DFT results

* KCu2(SO4)2(OH)2 (C2/m): r2SCAN shifted to the HSE06 gap theoretical E_onset − E_g 0.09 eV